beta-Si3N4 (0001) (clean surface), Cl atom (bonded to Si of the surface) of reacted SiHCl3 (split into Cl2HSi (on N and Si) and Cl (on Si)), coverage = 0.67/nm2 by HSE06 ΔSCF on r²SCAN+rVV10 geometries (remark: not checked against measurements; the surface is metastable, as it has a lower form; other products may be lower) -> Cl 2p3/2 core-level shift (CLS) from the line of Cl bound to Si in gas-phase SiHCl3 -1.58 eV
clean anatase-TiO2(101) slab, Cl atom (bonded to Ta; 2.4 Å above the adsorbate-free surface's top heavy atom; one of 2 alike) of intact adsorbed TaCl5, coverage = 0.86/nm2 by r²SCAN ΔSCF on r²SCAN+rVV10 geometries (remark: not checked against measurements) -> Cl 2p3/2 binding energy shift with respect to the mean Cl bonded to Ta in the free TaCl5 molecule (5 atoms) -1.76 eV, initial-state part of the Cl 2p3/2 BE shift, referenced to Cl bonded to Ta in gaseous TaCl5, mean over 5 such atoms -0.56 eV, final-state (screening) contribution to the Cl 2p3/2 binding-energy shift relative to Cl bonded to Ta in gaseous TaCl5, averaged over 5 such atoms -1.20 eV
adsorbate-free Mo(110), Cl atom (bonded to Ta) of intact adsorbed TaCl5, coverage = 0.89/nm2 by PBEsol ΔSCF on r²SCAN+rVV10 geometries (remark: not checked against measurements; at best metastable, as a reacted form is lower; a charge-transfer final state, so the main line may lie higher) -> ΔE_B(Cl 2p3/2) + Φ(adsorbate-free surface), relative to the average over 5 Cl bonded to Ta in gaseous TaCl5 -3.67 eV
hydroxylated wurtzite ZnO(0001), with 5.6 bridging OH per nm², Cl atom (bonded to Si; accepting an H bond from O) of intact adsorbed SiHCl3, coverage 0.92 per nm² by PBEsol ΔSCF on r²SCAN+rVV10 geometries (remark: not checked against measurements; the slab has an unscreened polarization field; at best metastable, as a reacted form is lower; a bond of the surface opens) -> Cl 2p3/2 core-level shift (CLS) from the line of Cl bound to Si in gas-phase SiHCl3 -4.38 eV
clean surface of Al2O3 in the amorphous phase, Cl atom (bonded to Al) of intact adsorbed AlCl3, coverage = 0.90/nm2 by PBEsol ΔSCF on r²SCAN+rVV10 geometries (remark: not checked against measurements; one small patch, and a learned potential made the glass; partly dissociated, with a bond stretched by over 18%; a bond of the surface opens) -> Cl 2p3/2 core-level shift (CLS) from the line of Cl bound to Al in gas-phase AlCl3 -1.53 eV
AlN(10-10), with one F on each top Al and one H on each top N, Cl atom (bonded to Mo; accepting 2 H bonds from N; one of 2 alike) of intact adsorbed MoO2Cl2, coverage = 1.08/nm2 by HSE06 ΔSCF on r²SCAN+rVV10 geometries (remark: not checked against measurements) -> Cl 2p3/2 core-level shift (CLS) from the line of Cl bound to Mo in gas-phase MoO2Cl2 -1.81 eV
hydrogen-passivated Si(100)-2×1 surface with a single H on every dimer atom, Cl atom (bonded to Ta; Cl-Ta 2.25 Å) of intact adsorbed TaCl5, coverage = 0.85/nm2 by PBEsol ΔSCF on r²SCAN+rVV10 geometries (remark: not checked against measurements) -> Cl 2p3/2 binding energy shift with respect to the mean Cl bonded to Ta in the free TaCl5 molecule (5 atoms) -1.47 eV
adsorbate-free Co(0001), Cl atom (bonded to Ta, and to Co of the surface; one of 2 alike) of intact adsorbed TaCl5, coverage = 1.19/nm2 by PBEsol ΔSCF on r²SCAN+rVV10 geometries (remark: not checked against measurements) -> ΔE_B(Cl 2p3/2) + Φ(adsorbate-free surface), relative to the average over 5 Cl bonded to Ta in gaseous TaCl5 -2.03 eV
adsorbate-free Cu(110), Cl atom (bonded to 2 Cu of the surface) of the adsorbed product of the step MoCl5 → MoCl4* + Cl*, coverage = 0.93/nm2 by RPBE ΔSCF on r²SCAN+rVV10 geometries (remark: not checked against measurements; the product may have lower forms) -> Cl 2p3/2 binding energy shift relative to Cl bonded to H in gas-phase HCl (work function of the adsorbate-free surface added) -5.04 eV
clean (110) surface of InP, Cl atom (bonded to Mo; Cl-Mo 2.28 Å) of intact adsorbed MoO2Cl2, coverage = 0.68/nm2 by PBEsol ΔSCF on r²SCAN+rVV10 geometries (remark: not checked against measurements; less sure, as electrons probably drifted into a level that the hole pulls down) -> Cl 2p3/2 core-level shift (CLS) from the line of Cl bound to Mo in gas-phase MoO2Cl2 -2.97 eV
beta-Ga2O3 (010) (clean surface), Cl atom (bonded to Si, and to Ga of the surface) of intact adsorbed SiMe3Cl, coverage = 0.73/nm2 by PBEsol ΔSCF on r²SCAN+rVV10 geometries (remark: not checked against measurements; the surface is metastable, as it has a lower form; at best metastable, as a reacted form is lower) -> Cl 2p3/2 binding energy shift relative to Cl bonded to Si in gas-phase trimethylchlorosilane 0.91 eV
hydroxylated monoclinic HfO2(-111), with 2.3 terminal OH and 2.3 bridging OH per nm², Cl atom (bonded to Nb, and to Hf of the surface; Cl-Nb 2.58 Å, Cl-surface Hf 2.81 Å) of intact adsorbed NbCl5, coverage 0.76 per nm² by HSE06 ΔSCF on r²SCAN+rVV10 geometries (remark: not checked against measurements; a bond of the surface opens) -> Cl 2p3/2 binding energy shift with respect to the mean Cl bonded to Nb in the free NbCl5 molecule (5 atoms) -2.16 eV